DFT results

Au5Ta in Amm2, #38, Mo dopant on a Ta site (Mo_Ta), 1-in-6 replacement
functional: HSE06
energy of substitution: 1.02 eV

ordered Hg0.75Zn0.25Se0.5Te0.5 in Pm, #6, I dopant on a Te site (I_Te) (next to 4 Hg), 1-in-8 replacement
functional: LDA
remark: doubtful: it includes the strain energy of another functional's geometry
energy of substitution: -0.41 eV

Mo13Ta3 in Amm2, #38, Nb dopant on a Ta site (Nb_Ta) (site 1 of 2), 1-in-6 replacement
functional: PBEsol
energy of substitution: 0.15 eV

ordered GaP0.5As0.5 in Pm, #6, Se dopant on a P site (Se_P) (site 1 of 4), 1-in-8 replacement
functional: PBEsol
remark: doubtful
energy of substitution: 0.51 eV

CoNi4Si10 in C2/m, #12, Sb dopant on a Si site (Sb_Si) (site 1 of 5), 1-in-30 replacement
functional: LDA
remark: doubtful: it includes the strain energy of another functional's geometry
energy of substitution: 2.17 eV

cubic BaSi2, Se dopant on a Si site (Se_Si), 1-in-32 replacement
functional: HSE06
remark: doubtful: it includes the strain energy of another functional's geometry
energy of substitution: -0.48 eV

Ti3TaRu2 in P4/mmm, Zr substituting for Ta, 1 in 4
functional: PET-OMAD-S (machine-learned potential)
energy of substitution: 0.15 eV

BiIn2Se4 in Imma, #74, Ge dopant on an In site (Ge_In) (6-fold site), 1-in-8 replacement
functional: PET-OMat-S (machine-learned potential)
energy of substitution: 0.55 eV

WMo3Se3Te5 in P1, Br substituting for Te (site 2 of 5), 1 in 10
functional: r2SCAN
remark: doubtful: it includes the strain energy of another functional's geometry
energy of substitution: 0.55 eV

C3Ge4Si7 in P1, #1, Sn dopant on a Si site (Sn_Si) (site 6 of 7), 1-in-14 replacement
functional: LDA
remark: doubtful: it includes the strain energy of another functional's geometry
energy of substitution: 0.56 eV

Co3Si in P63/mmc, #194, Re dopant on a Co site (Re_Co), 1-in-18 replacement
functional: r2SCAN+rVV10
energy of substitution: 0.52 eV

Ca2GaNi3Si4 in C222, #21, Co dopant on a Ni site (Co_Ni) (4-fold site), 1-in-9 replacement
functional: HSE06
energy of substitution: 1.15 eV

AlB2-type B2Y, Lu dopant on an Y site (Lu_Y), 1-in-8 replacement
functional: HSE06
remark: doubtful: it includes the strain energy of another functional's geometry
energy of substitution: -0.19 eV

ilmenite-type GeO3Zn, Mn dopant on a Zn site (Mn_Zn), 1-in-8 replacement
functional: HSE06
energy of substitution: -0.90 eV

Au2CuSn in R3m, Pd substituting for Au (10-fold site), 1 in 16
functional: HSE06
energy of substitution: -0.78 eV

SrSi2 in P4332, As substituting for Si, 1 in 16
functional: LDA
remark: doubtful: it includes the strain energy of another functional's geometry
energy of substitution: -0.09 eV

VMo4 in R-3m, Zr substituting for V, 1 in 7
functional: PET-MAD-S 1.6 (machine-learned potential)
energy of substitution: 0.56 eV

Pd2Ta in Immm, #71, Na dopant on a Ta site (Na_Ta), 1-in-9 replacement
functional: optB88-vdW
remark: doubtful: it includes the strain energy of another functional's geometry
energy of substitution: 1.91 eV

Au2Ba5Ga in Fmmm, #69, Cu dopant on an Au site (Cu_Au), 1-in-8 replacement
functional: PBEsol
energy of substitution: 1.53 eV

AsCu3Se4 in I-42m, #121, Co dopant on an As site (Co_As), 1-in-4 replacement
functional: PBEsol
energy of substitution: -0.01 eV

Cu9Ga2Sc in C2/m, #12, Cd dopant on a Ga site (Cd_Ga), 1-in-6 replacement
functional: PBEsol
energy of substitution: 0.10 eV

Cd3HgS3Se in R3m, Al substituting for Hg, 1 in 4
functional: PBEsol
energy of substitution: -1.19 eV

WAl5 in P6322, Bi substituting for Al (site 3 of 3), 1 in 30
functional: r2SCAN+SOC
remark: doubtful: it includes the strain energy of another functional's geometry
energy of substitution: 3.37 eV

Cl3FK2V in Immm, #71, Br dopant on a Cl site (Br_Cl) (next to 1 V), 1-in-15 replacement
functional: HSE06
remark: not the ground state
energy of substitution: 0.40 eV

α-FeSi2, Ir dopant on a Si site (Ir_Si), 1-in-16 replacement
functional: PET-OMat-S (machine-learned potential)
energy of substitution: 0.58 eV

Pb8STe7 in P-1, Sn substituting for Pb (site 2 of 4), 1 in 16
functional: PBEsol
energy of substitution: 0.16 eV

stannite Cu2GeTe4Zn, Co dopant on a Cu site (Co_Cu), 1-in-8 replacement
functional: PET-OMat-S (machine-learned potential)
energy of substitution: 0.72 eV

PbSnSSe in P2/m, Bi substituting for Pb (next to 4 S and 2 Se), 1 in 8
functional: optB88-vdW
remark: doubtful: it includes the strain energy of another functional's geometry
energy of substitution: 0.86 eV

BaHfNbO6Sr in F-43m, #216, N dopant on an O site (N_O), 1-in-24 replacement
functional: HSE06
remark: doubtful: it includes the strain energy of another functional's geometry
energy of substitution: 2.34 eV

B8MgTa3 in P6/mmm, #191, Ca dopant on a Mg site (Ca_Mg), 1-in-4 replacement
functional: PET-OMAD-S (machine-learned potential)
energy of substitution: -0.37 eV

B3Co7 in P63mc, #186, Mn dopant on a Co site (Mn_Co) (site 1 of 3), 1-in-28 replacement
functional: BEEF-vdW
remark: doubtful: it includes the strain energy of another functional's geometry
energy of substitution: -0.19 eV

AgSn3Zr5 in P63/mcm, #193, Au dopant on an Ag site (Au_Ag), 1-in-4 replacement
functional: OFR2
remark: doubtful: it includes the strain energy of another functional's geometry
energy of substitution: -0.90 eV